Calculated properties

Task: estimate the optB88-vdW+U result for Mg2LaSmCu4 (No. 187) (uniaxial strain ∥ [0001]: +1%).
Answer: magnetic moment 0.76 μB per atom

Q: What does PBEsol give for ZrMnGe (I4/mmm)?
A: The magnetic moment is 0.58 μB per atom.

Task: estimate the PBEsol+SOC result for KNiCl3 (No. 221) (lattice parameters set to KHgCl3 values).
Answer: magnetic moment 0.37 μB per atom

Q: What does HSE06 give for MnS2 (No. 186) (magnetic configuration: parallel)?
A: The magnetic moment is 1.00 μB per atom.

Task: estimate the PBEsol result for PtPdCo6Si4 (No. 6).
Answer: magnetic moment 0.20 μB per atom

Q: What does optB86b-vdW give for LaCoO3 (Imma)?
A: The magnetic moment is 0.00 μB per atom.
When LaCoO3 (perovskite, pseudocubic) is measured, the saturation moment per atom is 0.7 μB (10 K, per Co, at 25 kOe in plane; epitaxial film, tensile-strained on SrTiO3/Si(100), SQUID magnetometry).

Q: What does PBEsol+SOC give for PrAg3Sb2 (No. 164)?
A: The magnetic moment is 0.34 μB per atom.

Q: What does r2SCAN give for IrNi12Ga3 (P4/mmm)?
A: The magnetic moment is 0.32 μB per atom.

Task: estimate the BEEF-vdW result for LaMoO4 (No. 88).
Answer: magnetic moment 0.17 μB per atom

Q: What does r2SCAN give for MnVSe3 (P21/m) (+2.25% biaxial strain in the (001) plane)?
A: The magnetic moment is 0.00 μB per atom.

Task: estimate the rev-vdW-DF2 result for MoFeIrGe (No. 216) (remark: not the ground state).
Answer: magnetic moment 0.54 μB per atom

Q: What does AM05 give for Pt5Ni2 (I4/mmm) (+1.5% uniaxial strain along [110])?
A: The magnetic moment is 0.22 μB per atom.

Task: estimate the BEEF-vdW result for Ru4IrCo (No. 156).
Answer: magnetic moment 0.24 μB per atom

Q: What does r2SCAN give for GdCu2 (No. 74) ((001) biaxial strain, ε = -1.5%)?
A: The magnetic moment is 2.49 μB per atom.

Task: estimate the LDA result for TiMoReS6 (No. 156).
Answer: magnetic moment 0.00 μB per atom

Q: What does PBEsol give for Sc3CoCu2 (No. 123)?
A: The magnetic moment is 0.07 μB per atom.